Simulation summary

According to r2SCAN, In2GaYN4 [Pm] (-1% uniaxial strain along [001]) has an a of 5.546 Å, a unit-cell parameter b of 3.530 Å, a lattice parameter c of 6.136 Å, a D_calc of 6.143 g/cc, an avg. NN distance r_NN of 2.071 Å and a distance from indium to the closest atom in its first coordination shell of 2.155 Å. According to PET-MAD-S 1.6 (machine-learned potential), Y3CdAlS7 [P63] (+1.5% biaxial strain in the (0001) plane) has a V/N of 21.7 Å3/atom.